compound & space group & method & result & observed \\
\hline
monoclinic CoIrSb₂P₂ & Pc & HSE & density 8.974 g cm⁻³; mean distance to the closest neighbouring atom 2.358 angstrom; unit cell dimension a 6.100 angstrom; unit cell dimension b 6.054 angstrom; lattice parameter c 6.117 angstrom; conventional unit cell angle β 114.2 degrees & - \\
monoclinic Ru₃Pd₃Al₄Ga₂ & C2/m & r²SCAN & density 8.760 g cm⁻³; mean distance to the closest neighbouring atom 2.577 angstrom; unit cell dimension a 12.91 angstrom; unit cell dimension b 4.303 angstrom; lattice parameter c 5.935 angstrom; conventional unit cell angle β 90.04 degrees & - \\
Y3BiO4Se2 & Amm2 & HSE & density 6.543 g cm⁻³; mean distance to the closest neighbouring atom 2.425 angstrom; unit cell dimension a 5.407 angstrom; unit cell dimension b 5.411 angstrom; lattice parameter c 12.10 angstrom; avg. distance from Bi to its 4 NNs 2.241 angstrom & - \\
monoclinic ZnHg₃S₂Se₂ & C2 & GGA-PBEsol & density 7.267 g cm⁻³; mean distance to the closest neighbouring atom 2.443 angstrom; unit cell dimension a 13.09 angstrom; unit cell dimension b 5.889 angstrom; lattice parameter c 5.881 angstrom; conventional unit cell angle β 116.3 degrees & - \\
Hf4Pt4AlInSb2 & I-4 & r²SCAN & density 12.48 g cm⁻³; mean distance to the closest neighbouring atom 2.688 angstrom; unit cell dimension a 6.294 angstrom; lattice parameter c 12.62 angstrom; avg. distance from In to its 10 NNs 2.988 angstrom; avg. distance from Al to its 10 NNs 2.939 angstrom & - \\
A15 Mo₃Ge & Pm3̄n & r²SCAN & density 9.937 g cm⁻³; mean distance to the closest neighbouring atom 2.542 angstrom; unit cell dimension a 4.939 angstrom; avg. distance from Mo to its 14 NNs 2.870 angstrom & density 9.7 g/cm³ (cubic), a = 4.933 Å (A15) \\
orthorhombic KLa₂MnO₅ & Immm & r²SCAN & density 5.437 g cm⁻³; mean distance to the closest neighbouring atom 2.247 angstrom; unit cell dimension a 3.913 angstrom; unit cell dimension b 6.168 angstrom; lattice parameter c 11.44 angstrom; avg. distance from La to its 7 NNs 2.474 angstrom & - \\
tetragonal MnPt₄Fe₅ & P4/m & GGA-PBEsol & density 13.94 g cm⁻³; mean distance to the closest neighbouring atom 2.624 angstrom; unit cell dimension a 5.938 angstrom; lattice parameter c 3.764 angstrom; avg. distance from Fe to its 12 NNs 2.658 angstrom & - \\
orthorhombic BaSrMgHgN & Pmmm & GGA-PBEsol & density 6.066 g cm⁻³; mean distance to the closest neighbouring atom 2.621 angstrom; unit cell dimension a 4.151 angstrom; unit cell dimension b 5.491 angstrom; lattice parameter c 16.72 angstrom; avg. distance from Hg to its 8 NNs 3.458 angstrom & - \\
Ca4TeSF4 & Cmmm & r²SCAN & density 3.616 g cm⁻³; mean distance to the closest neighbouring atom 2.509 angstrom; unit cell dimension a 5.429 angstrom; unit cell dimension b 12.32 angstrom; lattice parameter c 5.436 angstrom; avg. distance from Te to its 20 NNs 3.517 angstrom & - \\
monoclinic Fe₂InGa₃Se₈ & C2 & GGA-PBEsol & density 5.255 g cm⁻³; mean distance to the closest neighbouring atom 2.415 angstrom; unit cell dimension a 7.778 angstrom; unit cell dimension b 11.14 angstrom; lattice parameter c 7.784 angstrom; conventional unit cell angle β 90.01 degrees & - \\
cubic TaNb₃Ni₁₆Al₄ & P4̄3m & r²SCAN & density 8.571 g cm⁻³; mean distance to the closest neighbouring atom 2.472 angstrom; unit cell dimension a 6.634 angstrom; avg. distance from Nb to its 16 NNs 2.783 angstrom; avg. distance from Ta to its 16 NNs 2.774 angstrom & - \\
triclinic OsHBr₄Cl₂ & P1̄ & HSE06+D3 & density 4.240 g cm⁻³; mean distance to the closest neighbouring atom 2.094 angstrom; unit cell dimension a 6.479 angstrom; unit cell dimension b 6.479 angstrom; lattice parameter c 6.733 angstrom; average distance between each Br atom and its closest neighbour 2.060 angstrom & - \\
orthorhombic CuPt₄Pd₃ & Fmmm & GGA-PBEsol & density 16.79 g cm⁻³; mean distance to the closest neighbouring atom 2.707 angstrom; avg. distance from Cu to its 12 NNs 2.709 angstrom & - \\
orthorhombic Ag₁₂In₃Au & Fmm2 & r²SCAN & density 10.55 g cm⁻³; mean distance to the closest neighbouring atom 2.919 angstrom; unit cell dimension a 9.607 angstrom; unit cell dimension b 11.88 angstrom; lattice parameter c 10.12 angstrom; avg. distance from In to its 12 NNs 2.953 angstrom & - \\
trigonal In₄GaB₃Sb₈ & P3m1 & r²SCAN & density 5.775 g cm⁻³; mean distance to the closest neighbouring atom 2.488 angstrom; unit cell dimension a 8.441 angstrom; lattice parameter c 7.156 angstrom; avg. distance from B to its 4 NNs 2.430 angstrom; avg. distance from Ga to its 4 NNs 2.718 angstrom & - \\
monoclinic La₃YAu₄Ge₄ & C2/m & r²SCAN & density 9.392 g cm⁻³; mean distance to the closest neighbouring atom 2.775 angstrom; unit cell dimension a 18.04 angstrom; unit cell dimension b 4.451 angstrom; lattice parameter c 7.716 angstrom; conventional unit cell angle β 115.3 degrees & - \\
orthorhombic TiMo₂Si₆ & C222 & r²SCAN & density 5.578 g cm⁻³; mean distance to the closest neighbouring atom 2.515 angstrom; unit cell dimension a 4.676 angstrom; unit cell dimension b 8.048 angstrom; lattice parameter c 6.459 angstrom; avg. distance from Si to its 10 NNs 2.629 angstrom & - \\
BaSrTiMnSe6 & P3m1 & GGA-PBEsol & density 5.603 g cm⁻³; mean distance to the closest neighbouring atom 2.639 angstrom; unit cell dimension a 6.860 angstrom; lattice parameter c 5.829 angstrom; avg. distance from Ba to its 12 NNs 3.466 angstrom; avg. distance from Sr to its 12 NNs 3.468 angstrom & - \\
tetragonal HZO & P4/nbm & HSE & density 8.404 g cm⁻³; mean distance to the closest neighbouring atom 2.074 angstrom; unit cell dimension a 5.101 angstrom; lattice parameter c 5.069 angstrom; avg. distance from Zr to its 4 NNs 2.049 angstrom; avg. distance from Hf to its 4 NNs 2.197 angstrom & - \\
monoclinic Ga₆NSb₂PAs₂ & Pm & r²SCAN & density 5.354 g cm⁻³; mean distance to the closest neighbouring atom 2.309 angstrom; unit cell dimension a 6.893 angstrom; unit cell dimension b 3.963 angstrom; lattice parameter c 9.728 angstrom; conventional unit cell angle β 90.17 degrees & - \\
Sr3CaRh2Ag2N2 & Fmmm & r²SCAN & density 5.825 g cm⁻³; mean distance to the closest neighbouring atom 2.472 angstrom; unit cell dimension a 7.590 angstrom; unit cell dimension b 10.53 angstrom; lattice parameter c 10.74 angstrom; avg. distance from Ca to its 2 NNs 2.566 angstrom & - \\
rhombohedral AgPd₄Sn & R3 & r²SCAN & density 11.25 g cm⁻³; mean distance to the closest neighbouring atom 2.811 angstrom; unit cell dimension a 4.921 angstrom; lattice parameter c 13.78 angstrom; avg. distance from Pd to its 12 NNs 2.831 angstrom; avg. distance from Ag to its 12 NNs 2.833 angstrom & - \\
monoclinic Ta₂OsRu & C2 & r²SCAN & density 16.91 g cm⁻³; mean distance to the closest neighbouring atom 2.693 angstrom; avg. distance from Ru to its 14 NNs 2.938 angstrom; avg. distance from Os to its 14 NNs 2.938 angstrom & - \\